{"compound": "CsCuS", "space_group": "Cmcm", "system": "-1.2% uniaxial strain along [010]", "method": "DFT (r2SCAN)", "lowest Γ-point phonon frequency excluding acoustic modes (imaginary reported as negative) [1/cm]": 30.98, "relative permittivity ε_r (electronic contribution, averaged over directions)": 3.899, "directionally averaged long-wavelength refractive index": 1.974}
{"compound": "RhPdAs", "space_group": "P4/nmm", "method": "DFT (PBEsol)", "lowest Γ-point phonon frequency excluding acoustic modes (imaginary reported as negative) [1/cm]": 61.17, "phonon-limited basal-plane resistivity at 300 K [micro-ohm cm]": 22.49, "phonon-limited electrical resistivity ρ_c at 300 K [micro-ohm cm]": 34.20, "electron-phonon coupling constant λ": 0.221, "mean free path of electrons at 300 K [nm]": 14.00}
{"compound": "BiIn3Te6", "space_group": "R3m", "method": "r2SCAN+rVV10", "lowest Γ-point phonon frequency excluding acoustic modes (imaginary reported as negative) [1/cm]": -46.18}
{"compound": "Ni₃CuAl₂", "space_group": "P3m1", "method": "DFT (PBEsol)", "lowest Γ-point phonon frequency excluding acoustic modes (imaginary reported as negative) [1/cm]": 65.17}
{"compound": "TaNb₂Mo₂Rh", "space_group": "I4mm", "system": "at p = 12 GPa", "method": "PET-OMAD-S (machine-learned potential)", "lowest Γ-point phonon frequency excluding acoustic modes (imaginary reported as negative) [1/cm]": 79.78}
{"compound": "MgZnPb2As4", "space_group": "I-4", "system": "+1.2% uniaxial strain along [100]", "method": "PET-OMat-S (machine-learned potential)", "lowest Γ-point phonon frequency excluding acoustic modes (imaginary reported as negative) [1/cm]": 44.55}
{"compound": "FeCu₄S₄", "space_group": "I4̄2m", "system": "uniaxial strain ε = +3% along [001]", "method": "DFT (PBEsol)", "lowest Γ-point phonon frequency excluding acoustic modes (imaginary reported as negative) [1/cm]": 86.44}
{"compound": "CaClI", "space_group": "C2/m", "system": "at p = 1.5 GPa", "method": "PBEsol+D3", "lowest Γ-point phonon frequency excluding acoustic modes (imaginary reported as negative) [1/cm]": 40.41}
{"compound": "PdNiAuIn", "space_group": "Pmmm", "system": "(001) in-plane biaxial strain of -2%", "method": "SevenNet-0 (machine-learned potential)", "remark": "doubtful: it relaxed to a cell whose proportions differ from the given one's by over 8%", "lowest Γ-point phonon frequency excluding acoustic modes (imaginary reported as negative) [1/cm]": 48.52}
{"compound": "GaAl₃P₃As", "space_group": "P3m1", "method": "r2SCAN+D3(BJ)", "lowest Γ-point phonon frequency excluding acoustic modes (imaginary reported as negative) [1/cm]": 69.64, "relative permittivity ε_r (electronic contribution, averaged over directions)": 8.029, "directionally averaged long-wavelength refractive index": 2.834}
{"compound": "CsRb₂InI₆", "space_group": "R3", "system": "lattice parameters set to CsRb₂YI₆ values", "method": "DFT (r2SCAN)", "lowest Γ-point phonon frequency excluding acoustic modes (imaginary reported as negative) [1/cm]": 24.66, "relative permittivity ε_r (electronic contribution, averaged over directions)": 2.979, "directionally averaged long-wavelength refractive index": 1.726}
{"compound": "TiGe₂", "space_group": "I4/mmm", "method": "DFT (PBEsol)", "lowest Γ-point phonon frequency excluding acoustic modes (imaginary reported as negative) [1/cm]": 138.8}